Computed values

At the r²SCAN-D4//ωB97X-D3(BJ) level, gaseous ZrCp2Cl2 (name: dichlorobis(cyclopentadienyl)zirconium) (remark: not checked against measurements) shows a vertical ionization energy of 8.24 eV, an adiabatic ionization energy of 8.03 eV, a vertical electron affinity of 0.47 eV, an adiabatic electron affinity of 0.95 eV and an anion vertical detachment energy of 1.15 eV.
At the PBE0-D3(BJ)//ωB97X-D3(BJ) level, gaseous SnCl3(OtBu) (name: (tert-butoxo)trichlorotin) (remark: not checked against measurements) shows a vertical ionization energy of 10.12 eV, a vertical electron affinity of 0.92 eV, an adiabatic electron affinity of 2.17 eV and an anion vertical detachment energy of 3.41 eV.
According to ωB97M-V//ωB97X-D3(BJ), gaseous Te(NMe2)(OH) (name: (dimethylamido)(hydroxo)tellurium) (remark: not checked against measurements) has a vertical ionization energy of 8.19 eV, an adiabatic ionization energy of 7.55 eV, an adiabatic electron affinity of 0.64 eV and an anion vertical detachment energy of 2.11 eV.
At the B2GP-PLYP-D3(BJ)//ωB97X-D3(BJ) level, gaseous CHF=CF (name: 1,2-difluorovinyl radical) (remark: not checked against measurements) shows a vertical ionization energy of 10.49 eV, a vertical electron affinity of 1.24 eV and an anion vertical detachment energy of 2.67 eV.
At the r²SCAN-D4//ωB97X-D3(BJ) level, gaseous Nb(NMe2)2 (name: bis(dimethylamido)niobium) (remark: not checked against measurements) shows a vertical ionization energy of 5.85 eV, an adiabatic ionization energy of 5.55 eV, a vertical electron affinity of 0.08 eV, an adiabatic electron affinity of 0.13 eV and an anion vertical detachment energy of 0.13 eV.
According to r²SCAN-D4//ωB97X-D3(BJ), gaseous W(CO)3(PH3) (name: tricarbonyl(phosphine)tungsten) (remark: not checked against measurements) has a vertical ionization energy of 7.74 eV, an adiabatic ionization energy of 7.67 eV, a vertical electron affinity of 1.48 eV, an adiabatic electron affinity of 1.66 eV and an anion vertical detachment energy of 1.67 eV.
At the B2GP-PLYP-D3(BJ)//ωB97X-D3(BJ) level, gaseous GeCl2(C2H4) (name: dichloro(ethylene)germanium) (remark: not checked against measurements) shows a vertical ionization energy of 9.52 eV, an adiabatic ionization energy of 8.87 eV, a vertical electron affinity of 0.35 eV, an adiabatic electron affinity of 1.34 eV and an anion vertical detachment energy of 2.51 eV.
According to PBE0-D3(BJ)//ωB97X-D3(BJ), gaseous CoCl3 (name: cobalt trichloride) (remark: not checked against measurements) has a vertical ionization energy of 11.08 eV, an adiabatic ionization energy (the cation is rearranged) of 10.81 eV, a vertical electron affinity of 3.96 eV and an adiabatic electron affinity of 4.29 eV.
According to ωB97M-V//ωB97X-D3(BJ), gaseous TeEtF (name: ethylfluorotellurium) (remark: not checked against measurements) has a vertical ionization energy of 8.39 eV, an adiabatic ionization energy of 8.33 eV, a vertical electron affinity of 0.20 eV, an adiabatic electron affinity of 0.97 eV and an anion vertical detachment energy of 1.87 eV.
At the r²SCAN-D4//ωB97X-D3(BJ) level, gaseous AlH(OH2) (name: aquahydridoaluminium) (remark: not checked against measurements; a structure keeps a stray imaginary mode) shows a vertical ionization energy of 6.88 eV, an adiabatic ionization energy of 6.59 eV and an adiabatic electron affinity (the anion is in loosely held pieces) of 0.42 eV.
According to B2GP-PLYP-D3(BJ)//ωB97X-D3(BJ), gaseous HOCl (name: hypochlorous acid) (remark: not checked against measurements) has a vertical ionization energy of 11.12 eV, an adiabatic ionization energy of 10.95 eV, an adiabatic electron affinity (the anion is in loosely held pieces) of 2.06 eV and an anion vertical detachment energy (the anion is in loosely held pieces) of 4.38 eV.
At the B2GP-PLYP-D3(BJ)//ωB97X-D3(BJ) level, gaseous TaPhF4 (name: tetrafluoro(phenyl)tantalum) (remark: not checked against measurements) shows a vertical ionization energy of 9.78 eV, an adiabatic ionization energy of 9.36 eV, a vertical electron affinity of 0.65 eV, an adiabatic electron affinity of 1.08 eV and an anion vertical detachment energy of 1.46 eV.
At the ωB97M-V//ωB97X-D3(BJ) level, gaseous SiCl2(NHtBu) (name: (tert-butylamido)dichlorosilicon) (remark: not checked against measurements) shows a vertical ionization energy of 7.86 eV, an adiabatic ionization energy of 6.53 eV, a vertical electron affinity of 1.23 eV, an adiabatic electron affinity of 2.34 eV and an anion vertical detachment energy of 3.25 eV.
According to B2GP-PLYP-D3(BJ)//ωB97X-D3(BJ), gaseous Ga(vinyl)2 (name: divinylgallium) (remark: not checked against measurements) has a vertical ionization energy of 7.13 eV, an adiabatic ionization energy of 5.98 eV, a vertical electron affinity of 0.70 eV, an adiabatic electron affinity of 1.23 eV and an anion vertical detachment energy of 1.63 eV.
At the ωB97M-V//ωB97X-D3(BJ) level, gaseous TiClBr3 (name: tribromochlorotitanium) shows a vertical ionization energy of 10.73 eV.
According to ωB97M-V//ωB97X-D3(BJ), gaseous Mo(CO)2(NH3) (name: amminedicarbonylmolybdenum) (remark: not checked against measurements; a ground state's spin is unsure) has a vertical ionization energy of 6.51 eV, a vertical electron affinity of 0.50 eV and an adiabatic electron affinity of 0.55 eV.
At the CCSD(T)//ωB97X-D3(BJ) level, gaseous PCl2 (name: phosphorus dichloride) (remark: not checked against measurements) shows a vertical ionization energy of 8.75 eV, an adiabatic ionization energy of 8.59 eV, a vertical electron affinity of 1.38 eV, an adiabatic electron affinity of 1.63 eV and an anion vertical detachment energy of 1.81 eV.
According to r²SCAN-D4//ωB97X-D3(BJ), gaseous IrCp(CO)(py) (name: carbonyl(cyclopentadienyl)(pyridine)iridium) (remark: not checked against measurements) has a vertical ionization energy of 6.02 eV, an adiabatic ionization energy of 5.95 eV, a vertical electron affinity of 0.21 eV, an adiabatic electron affinity of 0.56 eV and an anion vertical detachment energy of 0.64 eV.
According to CCSD(T)//ωB97X-D3(BJ), gaseous BMe3 (name: trimethylborane) has a vertical ionization energy of 11.01 eV and an adiabatic ionization energy of 9.95 eV.
At the PBE0-D3(BJ)//ωB97X-D3(BJ) level, gaseous BiS (name: bismuth monosulfide) (remark: not checked against measurements) shows a vertical ionization energy of 7.85 eV, an adiabatic ionization energy of 7.87 eV, a vertical electron affinity of 1.47 eV, an adiabatic electron affinity of 1.64 eV and an anion vertical detachment energy of 1.64 eV.
At the B2GP-PLYP-D3(BJ)//ωB97X-D3(BJ) level, gaseous GaCl(NH2) (name: amidochlorogallium) (remark: not checked against measurements) shows a vertical ionization energy of 8.71 eV, an adiabatic ionization energy of 7.42 eV, a vertical electron affinity of 1.65 eV, an adiabatic electron affinity of 2.25 eV and an anion vertical detachment energy of 2.82 eV.
At the CCSD(T)//ωB97X-D3(BJ) level, gaseous Zn(nBu) (name: butylzinc) (remark: not checked against measurements) shows a vertical ionization energy of 6.92 eV, an adiabatic ionization energy of 6.71 eV, a vertical electron affinity of 0.76 eV, an adiabatic electron affinity of 0.84 eV and an anion vertical detachment energy of 0.93 eV.
At the r²SCAN-D4//ωB97X-D3(BJ) level, gaseous As(NH2) (name: amidoarsenic) (remark: not checked against measurements; a ground state's spin is unsure) shows a vertical ionization energy of 7.89 eV, an adiabatic ionization energy of 7.59 eV, a vertical electron affinity of 0.61 eV and an adiabatic electron affinity of 0.67 eV.
According to B2GP-PLYP-D3(BJ)//ωB97X-D3(BJ), gaseous IF5 (name: iodine pentafluoride) (remark: not checked against measurements) has a vertical ionization energy of 13.18 eV, an adiabatic ionization energy of 12.69 eV, a vertical electron affinity of 0.47 eV, an adiabatic electron affinity of 2.53 eV and an anion vertical detachment energy of 4.31 eV.